{"compound": "zinc blende beryllium sulfide", "space_group": "F4̄3m", "method": "DFT-r2SCAN", "net magnetic moment [μB/atom]": 0.00}
{"compound": "CaZnSiH", "space_group": "P4/nmm", "method": "DFT-r2SCAN", "net magnetic moment [μB/atom]": 0.00}
{"compound": "Hg₃ZnAu₈O₁₆", "space_group": "P4̄m2", "method": "r²SCAN+rVV10", "net magnetic moment [μB/atom]": 0.00}
{"compound": "hcp aluminum", "space_group": "P6₃/mmc", "method": "DFT-r2SCAN", "net magnetic moment [μB/atom]": 0.00}
{"compound": "BiScCl₆", "space_group": "R3", "method": "DFT-r2SCAN", "net magnetic moment [μB/atom]": 0.00}
{"compound": "RbCo₂As₂", "space_group": "I4/mmm", "method": "DFT-r2SCAN", "net magnetic moment [μB/atom]": 0.00}
{"compound": "ordered Ge₀.₅Si₀.₅O₂", "space_group": "I4̄", "method": "DFT-r2SCAN", "net magnetic moment [μB/atom]": 0.00}
{"compound": "Zn5As2S10", "space_group": "C2", "method": "DFT-r2SCAN", "net magnetic moment [μB/atom]": 0.00}
{"compound": "Mg₃W₃Si₄O₁₀S₆F₂", "space_group": "P1", "method": "r²SCAN+rVV10", "net magnetic moment [μB/atom]": 0.00}
{"compound": "Cu₂ZnGe₅P₈", "space_group": "P4̄", "method": "r²SCAN+rVV10", "net magnetic moment [μB/atom]": 0.00}
{"compound": "Na₃Li₂Cu₃Ti₄O₁₂", "space_group": "Cmcm", "method": "r²SCAN+U", "net magnetic moment [μB/atom]": 0.00}
{"compound": "ZnBeTe2", "space_group": "Pca21", "method": "DFT-r2SCAN", "net magnetic moment [μB/atom]": 0.00}
{"compound": "RbNbO3", "space_group": "R3m", "method": "DFT-r2SCAN", "net magnetic moment [μB/atom]": 0.00}
{"compound": "Li₃TaZn₂As₄", "space_group": "I4̄2m", "method": "HSEsol", "net magnetic moment [μB/atom]": 0.00}
{"compound": "AgHg₃Ti₃NbO₁₂", "space_group": "R3̄", "method": "DFT-r2SCAN", "net magnetic moment [μB/atom]": 0.00}
{"compound": "Ag₂Cr₃Hf₄Si₃O₂₄", "space_group": "R32", "method": "DFT-r2SCAN", "net magnetic moment [μB/atom]": 0.00}
{"compound": "SiPO₃N", "space_group": "P1", "method": "DFT-r2SCAN", "net magnetic moment [μB/atom]": 0.00}
{"compound": "MnAlBO₄", "space_group": "Pnma", "method": "r²SCAN+U", "net magnetic moment [μB/atom]": 0.00}
{"compound": "Li₂In₄AlAs₃Se₄", "space_group": "I4̄m2", "method": "r²SCAN+rVV10", "net magnetic moment [μB/atom]": 0.00}
{"compound": "Ir₂Pt₃P₁₀", "space_group": "P2₁/c", "method": "DFT-r2SCAN", "net magnetic moment [μB/atom]": 0.00}
{"compound": "Ba₂Pd", "space_group": "P3̄m1", "method": "DFT-r2SCAN", "net magnetic moment [μB/atom]": 0.00}
{"compound": "LiY₆Al₃Se₁₄", "space_group": "P3", "method": "r²SCAN+rVV10", "net magnetic moment [μB/atom]": 0.00}
{"compound": "SrIr₂P₂", "space_group": "P3₂21", "method": "DFT-r2SCAN", "net magnetic moment [μB/atom]": 0.00}
{"compound": "Y₂Be₂(BO₃)₃(OH)·H₂O", "space_group": "P1", "method": "r²SCAN+rVV10", "net magnetic moment [μB/atom]": 0.00}